Simulation summary

formula	symmetry	case	method	remark	result
La3InB	Pm-3m	-	DFT-PBEsol	-	DOS within ~0.2 eV of E_F 1.014 states/eV per atom; G_Hill 26.78 GPa; polycrystalline Young's modulus (Hill) 68.08 GPa; elastic stiffness constant C11 86.89 GPa; elastic stiffness constant C12 30.89 GPa; elastic stiffness constant C44 26.00 GPa
TaW₃Mo₃	Cm	-	DFT-PBE	-	DOS within ~0.2 eV of E_F 0.451 states/eV per atom
CsCl-type LaMg	-	-	DFT-PBE	doubtful	DOS within ~0.2 eV of E_F 1.075 states/eV per atom; elastic stiffness constant C11 47.15 GPa
Th₂Ag	I4/mcm	at the lattice parameters of Th₂In	DFT-r2SCAN	-	DOS within ~0.2 eV of E_F 1.340 states/eV per atom